Relaxed structures from a DFT study of Pd on Zn's site in ZnO (P63mc)

They can include metastable forms and reference structures, such as a clean host or a free molecule. Learned potentials proposed many of the starting structures, and made any amorphous part.

A periodic cell (O150PdZn149, charge +1, net moment 3 μB), relaxed in HSE06:
300
Lattice="16.2469 0 0 -8.1234 14.0702 0 0 0 15.663" pbc="T T T"
Zn -0.048 1.921 0.012
Zn 3.296 1.92 0.012
Zn -4.86 10.255 0.012
Zn 8.109 10.255 0.012
Zn -3.188 13.152 0.012
Zn 6.436 13.152 0.012
O 0 1.874 1.984
O 3.248 1.874 1.984
O 6.495 1.874 1.979
O 9.748 1.876 1.977
O 13 1.874 1.979
O -1.625 4.689 1.978
O 1.624 4.687 1.981
O 4.874 4.689 1.978
O 8.123 4.69 1.977
O 11.372 4.69 1.977
O -3.251 7.505 1.978
O -0.001 7.504 1.978
O 3.25 7.504 1.978
O 6.5 7.505 1.978
O 9.748 7.508 1.979
O -4.877 10.32 1.984
O -1.628 10.32 1.981
O 1.624 10.319 1.978
O 4.877 10.32 1.981
O 8.125 10.32 1.984
O -6.499 13.133 2.025
O -3.252 13.133 1.984
O -0.001 13.133 1.978
O 3.25 13.133 1.978
O 6.501 13.133 1.984
Zn 4.881 0.943 2.622
Zn 8.125 0.94 2.606
Zn 11.37 0.94 2.606
Zn 14.615 0.942 2.622
Zn 1.624 0.984 2.644
Zn -0.003 3.763 2.614
Zn 3.252 3.763 2.614
Zn 6.501 3.753 2.606
Zn 9.748 3.752 2.604
Zn 12.995 3.753 2.606
Zn -1.625 6.567 2.606
Zn 1.624 6.569 2.605
Zn 4.873 6.567 2.606
Zn 8.123 6.564 2.606
Zn 11.372 6.564 2.606
Zn -3.242 9.372 2.614
Zn 0.002 9.379 2.605
Zn 3.247 9.379 2.605
Zn 6.49 9.372 2.614
Zn 9.748 9.372 2.622
Zn -4.835 12.171 2.644
Zn -1.614 12.192 2.614
Zn 1.624 12.194 2.606
Zn 4.863 12.192 2.614
Zn 8.083 12.172 2.644
O 1.624 0.936 4.607
O 4.871 0.937 4.6
O 8.122 0.938 4.589
O 11.373 0.938 4.589
O 14.624 0.937 4.6
O 0 3.749 4.595
O 3.248 3.749 4.595
O 6.498 3.752 4.589
O 9.748 3.752 4.588
O 12.998 3.752 4.589
O -1.626 6.566 4.589
O 1.624 6.565 4.589
O 4.874 6.566 4.589
O 8.123 6.567 4.589
O 11.372 6.567 4.589
O -3.253 9.383 4.595
O -0.002 9.381 4.589
O 3.25 9.381 4.589
O 6.501 9.383 4.595
O 9.748 9.384 4.6
O -4.877 12.196 4.607
O -1.629 12.196 4.595
O 1.624 12.195 4.589
O 4.877 12.196 4.595
O 8.125 12.196 4.607
Zn -0.005 1.88 5.235
Zn 3.254 1.88 5.235
Zn 6.502 1.879 5.219
Zn 9.748 1.877 5.214
Zn 12.993 1.879 5.219
Zn -1.627 4.692 5.217
Zn 1.624 4.693 5.219
Zn 4.876 4.692 5.217
Zn 8.124 4.69 5.214
Zn 11.372 4.69 5.214
Zn -3.25 7.502 5.217
Zn 0 7.505 5.214
Zn 3.249 7.505 5.214
Zn 6.498 7.502 5.217
Zn 9.748 7.5 5.219
Zn -4.873 10.313 5.235
Zn -1.623 10.317 5.219
Zn 1.624 10.318 5.214
Zn 4.871 10.317 5.219
Zn 8.122 10.313 5.235
Zn -6.499 13.133 5.245
Zn -3.244 13.135 5.235
Zn 0.002 13.134 5.217
Zn 3.247 13.134 5.217
Zn 6.493 13.134 5.235
O 0.001 1.875 7.216
O 3.247 1.875 7.216
O 6.499 1.877 7.203
O 9.748 1.877 7.199
O 12.997 1.877 7.203
O -1.626 4.69 7.201
O 1.624 4.691 7.203
O 4.874 4.69 7.201
O 8.123 4.69 7.199
O 11.372 4.69 7.199
O -3.25 7.504 7.201
O -0.001 7.504 7.199
O 3.249 7.504 7.199
O 6.499 7.504 7.201
O 9.748 7.504 7.203
O -4.875 10.32 7.216
O -1.625 10.318 7.203
O 1.624 10.319 7.199
O 4.873 10.319 7.203
O 8.123 10.32 7.216
O -6.499 13.133 7.226
O -3.252 13.132 7.216
O -0.001 13.133 7.201
O 3.249 13.133 7.201
O 6.5 13.132 7.216
Zn 1.624 0.941 7.844
Zn 4.878 0.941 7.831
Zn 8.125 0.939 7.825
Zn 11.37 0.939 7.825
Zn 14.617 0.941 7.831
Zn -0.001 3.758 7.828
Zn 3.25 3.758 7.828
Zn 6.5 3.754 7.825
Zn 9.748 3.752 7.823
Zn 12.995 3.754 7.825
Zn -1.624 6.567 7.823
Zn 1.624 6.569 7.824
Zn 4.873 6.567 7.823
Zn 8.123 6.564 7.825
Zn 11.373 6.564 7.825
Zn -3.245 9.377 7.828
Zn 0.001 9.379 7.823
Zn 3.247 9.379 7.823
Zn 6.494 9.377 7.828
Zn 9.748 9.375 7.831
Zn -4.872 12.193 7.844
Zn -1.62 12.192 7.828
Zn 1.624 12.194 7.823
Zn 4.868 12.192 7.828
Zn 8.12 12.193 7.844
O 1.624 0.939 9.837
O 4.877 0.94 9.818
O 8.124 0.938 9.811
O 11.371 0.938 9.811
O 14.618 0.94 9.818
O -0.001 3.756 9.814
O 3.249 3.756 9.814
O 6.499 3.753 9.811
O 9.748 3.752 9.809
O 12.996 3.753 9.811
O -1.624 6.567 9.809
O 1.624 6.568 9.81
O 4.873 6.567 9.809
O 8.123 6.566 9.811
O 11.373 6.566 9.811
O -3.247 9.378 9.814
O 0 9.38 9.81
O 3.248 9.38 9.809
O 6.495 9.378 9.814
O 9.748 9.377 9.818
O -4.874 12.194 9.837
O -1.622 12.193 9.814
O 1.624 12.193 9.809
O 4.87 12.193 9.814
O 8.123 12.194 9.837
Zn -0.01 1.886 10.429
Zn 3.258 1.885 10.429
Zn 6.505 1.88 10.435
Zn 9.748 1.878 10.433
Zn 12.99 1.88 10.435
Zn -1.629 4.694 10.432
Zn 1.624 4.696 10.433
Zn 4.877 4.694 10.432
Zn 8.124 4.69 10.433
Zn 11.371 4.69 10.433
Zn -3.249 7.5 10.432
Zn 0 7.505 10.432
Zn 3.248 7.505 10.432
Zn 6.497 7.5 10.432
Zn 9.748 7.496 10.435
Zn -4.871 10.306 10.43
Zn -1.621 10.316 10.433
Zn 1.624 10.318 10.432
Zn 4.869 10.316 10.433
Zn 8.12 10.306 10.43
Zn -6.499 13.133 10.44
Zn -3.237 13.136 10.43
Zn 0.004 13.134 10.432
Zn 3.244 13.134 10.432
Zn 6.486 13.136 10.429
O -0.008 1.882 12.425
O 3.257 1.882 12.425
O 6.501 1.878 12.424
O 9.748 1.878 12.42
O 12.994 1.878 12.424
O -1.628 4.692 12.42
O 1.624 4.691 12.422
O 4.877 4.692 12.42
O 8.124 4.69 12.42
O 11.371 4.69 12.42
O -3.25 7.501 12.42
O -0.001 7.505 12.419
O 3.249 7.504 12.419
O 6.499 7.501 12.42
O 9.748 7.501 12.424
O -4.874 10.309 12.425
O -1.624 10.318 12.422
O 1.624 10.318 12.419
O 4.873 10.318 12.422
O 8.122 10.309 12.425
O -3.241 13.137 12.425
O 0.002 13.135 12.42
O 3.246 13.135 12.42
O 6.489 13.137 12.425
O -6.499 13.133 12.46
Zn 4.884 0.944 13.041
Zn 8.127 0.939 13.043
Zn 11.368 0.939 13.043
Zn 14.612 0.944 13.041
Zn 1.624 0.966 12.984
Zn -0.004 3.766 13.039
Zn 3.252 3.766 13.039
Zn 6.501 3.756 13.043
Zn 9.748 3.752 13.043
Zn 12.994 3.756 13.043
Zn -1.623 6.568 13.041
Zn 1.624 6.571 13.042
Zn 4.872 6.568 13.04
Zn 8.122 6.562 13.043
Zn 11.374 6.562 13.043
Zn -3.24 9.371 13.039
Zn 0.003 9.378 13.042
Zn 3.245 9.378 13.042
Zn 6.488 9.371 13.039
Zn 9.748 9.369 13.041
Zn -4.851 12.181 12.984
Zn -1.612 12.191 13.039
Zn 1.624 12.192 13.041
Zn 4.86 12.191 13.039
Zn 8.099 12.181 12.984
O 4.871 0.937 15.035
O 8.123 0.936 15.031
O 11.372 0.936 15.031
O 14.624 0.937 15.035
O 1.624 1.009 15.015
O -0.001 3.763 15.03
O 3.249 3.763 15.03
O 6.496 3.753 15.031
O 9.748 3.752 15.03
O 12.999 3.753 15.031
O -1.622 6.568 15.028
O 1.624 6.569 15.029
O 4.87 6.568 15.028
O 8.121 6.568 15.031
O 11.374 6.568 15.031
O -3.241 9.375 15.03
O 0.001 9.379 15.029
O 3.247 9.379 15.029
O 6.489 9.375 15.03
O 9.748 9.383 15.035
O -4.814 12.16 15.015
O -1.616 12.19 15.03
O 1.624 12.191 15.028
O 4.865 12.19 15.03
O 8.062 12.16 15.015
Pd -6.499 13.133 15.626
Zn 6.511 1.884 15.657
Zn 9.748 1.878 15.655
Zn 12.984 1.884 15.657
Zn -1.632 4.701 15.657
Zn 1.624 4.702 15.66
Zn 4.88 4.701 15.657
Zn 8.125 4.69 15.655
Zn 11.371 4.689 15.655
Zn -3.245 7.494 15.657
Zn 0.002 7.506 15.656
Zn 3.247 7.506 15.656
Zn 6.493 7.494 15.657
Zn 9.748 7.49 15.657
Zn -1.615 10.312 15.66
Zn 1.624 10.316 15.656
Zn 4.863 10.312 15.66
Zn 0.012 13.133 15.657
Zn 3.237 13.133 15.657

A periodic cell (O150PdZn149, net moment 2 μB), relaxed in HSE06:
300
Lattice="16.2469 0 0 -8.1234 14.0702 0 0 0 15.663" pbc="T T T"
O -0.182 2.062 1.939
O -6.43 12.878 1.938
O 3.294 1.903 1.962
O 6.492 1.87 1.983
O 9.733 1.877 1.981
O 12.956 1.888 1.979
O -1.665 4.746 1.978
O 1.624 4.718 1.982
O 4.865 4.689 1.983
O 8.111 4.683 1.982
O 11.358 4.691 1.981
O -3.256 7.5 1.978
O 0.004 7.516 1.984
O 3.256 7.517 1.982
O 6.491 7.491 1.981
O 9.741 7.491 1.981
O -4.846 10.256 1.978
O -1.613 10.316 1.984
O 1.635 10.325 1.982
O 4.883 10.328 1.983
O 8.112 10.276 1.979
O -3.227 13.119 1.982
O 0.014 13.133 1.982
O 3.262 13.135 1.983
O 6.528 13.15 1.988
Pd 1.51 0.871 2.491
Zn 4.873 0.92 2.612
Zn 8.116 0.937 2.609
Zn 11.351 0.94 2.61
Zn 14.579 0.964 2.609
Zn 6.487 3.746 2.605
Zn 3.233 3.762 2.612
Zn 9.738 3.751 2.605
Zn 12.99 3.763 2.602
Zn -0.028 3.861 2.633
Zn -1.629 6.599 2.615
Zn 1.632 6.59 2.61
Zn 4.869 6.561 2.609
Zn 8.118 6.559 2.605
Zn 11.369 6.564 2.605
Zn -3.223 9.36 2.615
Zn 0.014 9.389 2.609
Zn 3.259 9.391 2.607
Zn 6.489 9.361 2.61
Zn 9.754 9.369 2.602
Zn -4.795 12.115 2.633
Zn 8.124 12.143 2.609
Zn -1.601 12.19 2.61
Zn 1.638 12.198 2.607
Zn 4.892 12.205 2.604
O 1.607 0.928 4.629
O 4.87 0.932 4.595
O 8.119 0.938 4.595
O 11.367 0.94 4.597
O 14.616 0.944 4.593
O 6.492 3.749 4.593
O -0.005 3.776 4.612
O 3.242 3.752 4.596
O 9.743 3.751 4.593
O 12.995 3.757 4.593
O -1.623 6.577 4.602
O 1.628 6.574 4.597
O 4.871 6.563 4.595
O 8.12 6.563 4.593
O 11.372 6.566 4.593
O -3.24 9.377 4.602
O 0.008 9.385 4.595
O 3.255 9.386 4.594
O 6.497 9.375 4.597
O 9.75 9.376 4.593
O -4.856 12.178 4.612
O -1.617 12.194 4.597
O 1.632 12.197 4.594
O 4.883 12.2 4.591
O 8.125 12.186 4.593
Zn -0.013 1.896 5.215
Zn 3.243 1.873 5.205
Zn 6.493 1.874 5.219
Zn 9.742 1.877 5.22
Zn 12.99 1.882 5.219
Zn -1.638 4.703 5.229
Zn 1.627 4.701 5.229
Zn 4.869 4.687 5.219
Zn 8.117 4.687 5.216
Zn 11.367 4.69 5.215
Zn -3.253 7.502 5.225
Zn 0.003 7.511 5.222
Zn 3.253 7.511 5.22
Zn 6.496 7.499 5.22
Zn 9.745 7.499 5.215
Zn -4.87 10.301 5.229
Zn -1.618 10.319 5.222
Zn 1.631 10.323 5.22
Zn 4.879 10.324 5.218
Zn 8.124 10.309 5.219
Zn -6.489 13.111 5.215
Zn -3.24 13.13 5.229
Zn 0.007 13.133 5.22
Zn 3.256 13.134 5.217
Zn 6.508 13.138 5.216
O -0.003 1.881 7.203
O 3.245 1.874 7.197
O 6.495 1.874 7.205
O 9.745 1.876 7.205
O 12.995 1.878 7.205
O -1.629 4.694 7.212
O 1.625 4.693 7.213
O 4.87 4.688 7.205
O 8.119 4.688 7.203
O 11.368 4.69 7.202
O -3.252 7.503 7.209
O 0.001 7.507 7.207
O 3.251 7.508 7.205
O 6.497 7.502 7.205
O 9.745 7.501 7.202
O -4.874 10.313 7.212
O -1.622 10.319 7.207
O 1.628 10.321 7.205
O 4.876 10.321 7.203
O 8.123 10.316 7.205
O -6.497 13.128 7.203
O -3.247 13.132 7.213
O 0.003 13.133 7.205
O 3.253 13.134 7.203
O 6.503 13.135 7.203
Zn 1.621 0.936 7.822
Zn 4.868 0.94 7.83
Zn 8.12 0.938 7.829
Zn 11.371 0.939 7.828
Zn 14.621 0.941 7.828
Zn 3.248 3.747 7.83
Zn -0.002 3.755 7.831
Zn 6.496 3.751 7.828
Zn 9.744 3.752 7.828
Zn 12.992 3.753 7.829
Zn -1.624 6.571 7.831
Zn 1.627 6.571 7.831
Zn 4.872 6.564 7.829
Zn 8.121 6.564 7.828
Zn 11.37 6.565 7.828
Zn -3.245 9.379 7.831
Zn 0.004 9.383 7.831
Zn 3.253 9.383 7.83
Zn 6.498 9.379 7.828
Zn 9.746 9.376 7.829
Zn -4.873 12.192 7.83
Zn -1.62 12.194 7.83
Zn 1.629 12.196 7.83
Zn 4.878 12.197 7.826
Zn 8.125 12.193 7.828
O 1.621 0.937 9.812
O 4.868 0.94 9.817
O 8.12 0.938 9.815
O 11.371 0.939 9.814
O 14.622 0.94 9.815
O 3.248 3.747 9.817
O -0.002 3.751 9.818
O 6.496 3.751 9.814
O 9.745 3.752 9.813
O 12.993 3.753 9.813
O -1.624 6.569 9.815
O 1.626 6.57 9.815
O 4.872 6.564 9.815
O 8.121 6.564 9.813
O 11.371 6.565 9.814
O -3.247 9.38 9.815
O 0.003 9.382 9.816
O 3.251 9.382 9.815
O 6.498 9.379 9.813
O 9.746 9.376 9.813
O -4.876 12.194 9.817
O -1.622 12.194 9.815
O 1.627 12.196 9.815
O 4.875 12.195 9.812
O 8.125 12.193 9.815
Zn 0.001 1.875 10.442
Zn 3.242 1.872 10.448
Zn 6.495 1.876 10.438
Zn 9.745 1.876 10.437
Zn 12.995 1.878 10.436
Zn -1.629 4.692 10.433
Zn 1.625 4.693 10.432
Zn 4.872 4.688 10.438
Zn 8.12 4.689 10.439
Zn 11.369 4.69 10.439
Zn -3.251 7.503 10.437
Zn 0.001 7.507 10.439
Zn 3.25 7.506 10.439
Zn 6.497 7.502 10.437
Zn 9.746 7.501 10.439
Zn -4.875 10.314 10.432
Zn -1.623 10.318 10.439
Zn 1.627 10.32 10.44
Zn 4.876 10.32 10.439
Zn 8.123 10.316 10.436
Zn -6.499 13.134 10.442
Zn -3.247 13.132 10.432
Zn 0.002 13.133 10.439
Zn 3.252 13.133 10.439
Zn 6.499 13.133 10.435
O 0.001 1.876 12.433
O 3.237 1.869 12.439
O 6.494 1.875 12.424
O 9.744 1.876 12.423
O 12.993 1.879 12.421
O -1.632 4.695 12.417
O 1.626 4.696 12.417
O 4.87 4.687 12.424
O 8.118 4.688 12.425
O 11.368 4.69 12.424
O -3.252 7.503 12.422
O 0.001 7.507 12.424
O 3.251 7.507 12.425
O 6.497 7.501 12.423
O 9.745 7.501 12.424
O -4.874 10.31 12.416
O -1.622 10.318 12.424
O 1.627 10.32 12.425
O 4.876 10.321 12.425
O 8.123 10.313 12.421
O -6.499 13.134 12.433
O -3.244 13.131 12.417
O 0.003 13.133 12.425
O 3.252 13.133 12.425
O 6.499 13.133 12.42
Zn 4.872 0.933 13.045
Zn 8.12 0.938 13.048
Zn 11.369 0.94 13.047
Zn 14.615 0.938 13.041
Zn -0.003 3.764 13.031
Zn 3.244 3.754 13.045
Zn 9.744 3.752 13.049
Zn 12.995 3.755 13.047
Zn -1.625 6.569 13.045
Zn 1.625 6.57 13.048
Zn 4.872 6.564 13.048
Zn 8.121 6.564 13.049
Zn 11.371 6.566 13.048
Zn -3.247 9.379 13.045
Zn 0.002 9.382 13.049
Zn 3.252 9.383 13.049
Zn 6.498 9.377 13.047
Zn 9.749 9.377 13.047
Zn -4.866 12.186 13.031
Zn -1.621 12.193 13.048
Zn 1.628 12.196 13.049
Zn 8.119 12.188 13.041
Zn 1.615 0.933 13.074
Zn 6.495 3.75 13.05
Zn 4.876 12.196 13.052
O 4.869 0.93 15.031
O 8.117 0.938 15.034
O 11.365 0.94 15.032
O 14.606 0.938 15.026
O 6.49 3.748 15.036
O -0.005 3.783 15.011
O 3.239 3.753 15.031
O 9.743 3.752 15.034
O 12.995 3.757 15.033
O -1.623 6.577 15.028
O 1.627 6.575 15.034
O 4.87 6.562 15.034
O 8.12 6.562 15.034
O 11.371 6.566 15.033
O -3.24 9.377 15.028
O 0.007 9.385 15.035
O 3.255 9.385 15.035
O 6.496 9.373 15.031
O 9.75 9.376 15.033
O -4.85 12.175 15.011
O -1.616 12.192 15.034
O 1.631 12.197 15.035
O 4.88 12.198 15.039
O 8.115 12.181 15.025
O 1.599 0.924 15.083
Zn -0.039 1.916 15.637
Zn 3.249 1.877 15.641
Zn -6.484 13.078 15.637
Zn 6.492 1.872 15.66
Zn 9.741 1.877 15.658
Zn 12.986 1.881 15.658
Zn -1.632 4.703 15.66
Zn 1.62 4.7 15.658
Zn 4.866 4.687 15.66
Zn 8.116 4.686 15.659
Zn 11.368 4.69 15.659
Zn -3.251 7.504 15.656
Zn 0 7.509 15.658
Zn 3.252 7.509 15.658
Zn 6.495 7.499 15.658
Zn 9.745 7.5 15.659
Zn -4.866 10.306 15.66
Zn -1.621 10.317 15.658
Zn 1.63 10.322 15.658
Zn 4.88 10.321 15.659
Zn 8.122 10.306 15.658
Zn -3.244 13.124 15.658
Zn 0.005 13.133 15.658
Zn 3.254 13.136 15.659
Zn 6.507 13.138 15.659

A periodic cell (O150PdZn149, charge -1, net moment 1 μB), relaxed in HSE06:
300
Lattice="16.2469 0 0 -8.1234 14.0702 0 0 0 15.663" pbc="T T T"
Zn -0.107 1.947 0.03
Zn 3.256 1.888 0.006
Zn 6.5 1.877 0
Zn 9.737 1.875 0.004
Zn 12.967 1.877 0.004
Zn -1.658 4.711 0.012
Zn 4.882 4.702 0.005
Zn 8.117 4.681 0.004
Zn 11.357 4.681 0.005
Zn -3.248 7.465 0.012
Zn 6.499 7.502 0.002
Zn 9.733 7.478 0.004
Zn -4.866 10.191 0.03
Zn -3.236 13.132 0.006
Zn 0.014 13.133 0.005
Zn 3.247 13.134 0.002
O -0.024 1.899 2.009
O 3.26 1.903 1.997
O 6.499 1.876 1.989
O 9.742 1.876 1.992
O 12.985 1.88 1.992
O -1.638 4.696 1.999
O 1.621 4.698 1.985
O 4.88 4.7 1.994
O 8.12 4.685 1.992
O 11.364 4.685 1.992
O -3.251 7.49 1.999
O -0.001 7.503 1.987
O 3.251 7.507 1.986
O 6.5 7.502 1.992
O 9.745 7.491 1.992
O -4.867 10.286 2.009
O -1.62 10.311 1.985
O 1.628 10.318 1.986
O 4.876 10.319 1.981
O 8.128 10.308 1.985
O -3.221 13.128 1.997
O 0.012 13.133 1.994
O 3.248 13.135 1.992
O 6.491 13.141 1.985
O -6.47 13.149 2.076
Zn 8.152 12.211 2.54
Zn 1.622 0.945 2.578
Zn 4.864 0.932 2.602
Zn 8.118 0.935 2.613
Zn 11.366 0.936 2.614
Zn 14.614 0.934 2.613
Zn 6.494 3.748 2.613
Zn 9.742 3.749 2.617
Zn -0.003 3.768 2.618
Zn 3.248 3.768 2.61
Zn 12.991 3.751 2.617
Zn -1.621 6.568 2.62
Zn 1.627 6.57 2.605
Zn 4.875 6.573 2.613
Zn 8.118 6.562 2.614
Zn 11.368 6.561 2.617
Zn -3.237 9.37 2.618
Zn 0.004 9.38 2.605
Zn 3.256 9.384 2.603
Zn 6.504 9.387 2.598
Zn 9.74 9.375 2.613
Zn -4.869 12.189 2.578
Zn -1.612 12.186 2.61
Zn 1.631 12.191 2.613
Zn 4.882 12.196 2.598
O 4.876 0.939 4.595
O 8.123 0.937 4.601
O 11.367 0.938 4.6
O 14.615 0.942 4.601
O 1.624 0.958 4.593
O -0.003 3.764 4.605
O 3.251 3.764 4.6
O 6.498 3.752 4.601
O 9.745 3.75 4.603
O 12.992 3.754 4.603
O -1.622 6.568 4.606
O 1.626 6.571 4.595
O 4.874 6.57 4.601
O 8.121 6.561 4.6
O 11.372 6.561 4.603
O -3.24 9.372 4.605
O 0.005 9.379 4.595
O 3.25 9.381 4.593
O 6.497 9.378 4.59
O 9.748 9.372 4.601
O -4.857 12.184 4.593
O -1.614 12.19 4.6
O 1.628 12.192 4.601
O 4.871 12.194 4.59
O 8.12 12.192 4.569
Zn 0 1.879 5.208
Zn 3.248 1.88 5.208
Zn 6.495 1.874 5.219
Zn 9.745 1.874 5.225
Zn 12.993 1.875 5.22
Zn -1.63 4.691 5.225
Zn 1.625 4.696 5.22
Zn 4.875 4.694 5.222
Zn 8.12 4.688 5.225
Zn 11.368 4.688 5.227
Zn -3.251 7.5 5.225
Zn 0.003 7.506 5.223
Zn 3.25 7.508 5.221
Zn 6.5 7.509 5.218
Zn 9.745 7.501 5.22
Zn -4.872 10.317 5.208
Zn -1.62 10.316 5.22
Zn 1.628 10.317 5.221
Zn 4.877 10.32 5.211
Zn 8.123 10.33 5.197
Zn -6.495 13.134 5.161
Zn -3.247 13.129 5.208
Zn 0.004 13.131 5.222
Zn 3.254 13.131 5.218
Zn 6.508 13.126 5.197
O -0.003 1.88 7.198
O 3.251 1.881 7.198
O 6.5 1.877 7.205
O 9.745 1.875 7.211
O 12.99 1.878 7.205
O -1.63 4.692 7.209
O 1.625 4.696 7.206
O 4.875 4.693 7.208
O 8.121 4.688 7.211
O 11.369 4.688 7.212
O -3.251 7.499 7.209
O 0.001 7.505 7.21
O 3.249 7.506 7.208
O 6.498 7.504 7.205
O 9.746 7.497 7.205
O -4.872 10.314 7.198
O -1.62 10.316 7.205
O 1.626 10.317 7.208
O 4.873 10.318 7.198
O 8.122 10.319 7.189
O -6.496 13.134 7.169
O -3.245 13.131 7.198
O 0.003 13.131 7.208
O 3.249 13.132 7.205
O 6.499 13.131 7.189
Zn 1.624 0.932 7.806
Zn 4.871 0.936 7.82
Zn 8.12 0.936 7.833
Zn 11.371 0.936 7.833
Zn 14.62 0.935 7.811
Zn 0 3.754 7.823
Zn 3.248 3.753 7.826
Zn 6.495 3.751 7.833
Zn 9.745 3.75 7.836
Zn 12.995 3.751 7.834
Zn -1.624 6.567 7.834
Zn 1.626 6.568 7.836
Zn 4.874 6.569 7.833
Zn 8.12 6.566 7.833
Zn 11.37 6.565 7.834
Zn -3.248 9.38 7.823
Zn 0.002 9.381 7.836
Zn 3.253 9.382 7.833
Zn 6.501 9.385 7.821
Zn 9.745 9.38 7.811
Zn -4.879 12.197 7.806
Zn -1.625 12.193 7.826
Zn 1.627 12.193 7.833
Zn 4.879 12.194 7.821
Zn 8.132 12.199 7.806
O 1.621 0.938 9.794
O 4.873 0.937 9.803
O 8.12 0.935 9.817
O 11.369 0.936 9.817
O 14.613 0.939 9.793
O 9.744 3.75 9.821
O -0.001 3.76 9.805
O 3.247 3.756 9.81
O 6.494 3.751 9.817
O 12.994 3.752 9.817
O -1.624 6.567 9.818
O 1.626 6.568 9.821
O 4.874 6.568 9.817
O 8.12 6.564 9.817
O 11.37 6.563 9.817
O -3.243 9.375 9.805
O 0.002 9.38 9.821
O 3.252 9.382 9.818
O 6.498 9.382 9.804
O 9.745 9.372 9.793
O -4.876 12.191 9.794
O -1.622 12.19 9.81
O 1.626 12.193 9.817
O 4.875 12.193 9.804
O 8.13 12.198 9.791
Zn -0.008 1.877 10.414
Zn 3.245 1.875 10.427
Zn 6.493 1.873 10.44
Zn 9.745 1.872 10.444
Zn 12.997 1.872 10.441
Zn -1.626 4.689 10.442
Zn 1.622 4.688 10.446
Zn 4.869 4.691 10.444
Zn 8.118 4.689 10.444
Zn 11.37 4.689 10.446
Zn -3.251 7.504 10.442
Zn 0 7.504 10.447
Zn 3.25 7.506 10.446
Zn 6.498 7.511 10.443
Zn 9.745 7.506 10.441
Zn -4.877 10.311 10.414
Zn -1.628 10.317 10.446
Zn 1.627 10.318 10.446
Zn 4.88 10.322 10.444
Zn 8.127 10.323 10.426
Zn -6.496 13.134 10.435
Zn -3.253 13.129 10.427
Zn -0.002 13.128 10.444
Zn 3.255 13.129 10.443
Zn 6.505 13.133 10.426
O -0.032 1.892 12.387
O 3.251 1.882 12.404
O 6.496 1.874 12.422
O 9.741 1.873 12.427
O 12.985 1.878 12.423
O -1.635 4.692 12.422
O 1.621 4.688 12.429
O 4.871 4.693 12.426
O 8.117 4.686 12.428
O 11.365 4.686 12.429
O -3.253 7.495 12.422
O 0 7.504 12.43
O 3.249 7.507 12.43
O 6.498 7.508 12.424
O 9.744 7.492 12.423
O -4.876 10.283 12.387
O -1.628 10.316 12.429
O 1.627 10.317 12.43
O 4.881 10.322 12.426
O 8.134 10.312 12.396
O -6.479 13.144 12.418
O -3.243 13.131 12.404
O 0.001 13.128 12.426
O 3.253 13.13 12.424
O 6.498 13.144 12.396
Zn 4.861 0.931 13.043
Zn 14.618 0.936 13.049
Zn 1.599 0.966 13.037
Zn 9.744 9.378 13.049
Zn -4.863 12.158 13.037
Zn 8.115 0.933 13.053
Zn 11.368 0.933 13.051
Zn -0.009 3.749 13.06
Zn 3.246 3.745 13.063
Zn 6.49 3.747 13.053
Zn 9.741 3.748 13.052
Zn 12.994 3.75 13.054
Zn -1.627 6.565 13.052
Zn 1.626 6.564 13.058
Zn 4.876 6.569 13.054
Zn 8.117 6.565 13.051
Zn 11.369 6.564 13.054
Zn -3.257 9.375 13.06
Zn -0.002 9.382 13.058
Zn 3.259 9.386 13.056
Zn 6.517 9.394 13.06
Zn -1.632 12.195 13.063
Zn 1.629 12.195 13.054
Zn 4.895 12.203 13.06
Zn 8.135 12.201 13.073
O 4.893 0.949 15.024
O 8.123 0.938 15.038
O 11.351 0.939 15.037
O 14.576 0.953 15.032
O 1.53 1.299 14.963
O 9.738 3.746 15.039
O -0.043 3.824 15.036
O 3.269 3.788 15.041
O 6.499 3.752 15.038
O 12.979 3.754 15.041
O 8.114 6.547 15.037
O 11.366 6.549 15.041
O -1.62 6.569 15.035
O 1.628 6.572 15.041
O 4.875 6.57 15.037
O -3.209 9.307 15.036
O 9.738 9.333 15.032
O 0.007 9.38 15.041
O 3.254 9.383 15.04
O 6.491 9.352 15.037
O -4.609 11.932 14.963
O 7.976 12.109 14.974
O -1.584 12.193 15.041
O 1.629 12.193 15.037
O 4.846 12.201 15.037
Pd -6.024 13.406 15.493
Zn 4.893 10.329 15.648
Zn 8.135 10.339 15.649
Zn 6.522 13.132 15.649
Zn 1.62 4.681 15.653
Zn 0.001 7.505 15.659
Zn 3.253 7.508 15.659
Zn -1.635 10.319 15.653
Zn 1.63 10.319 15.659
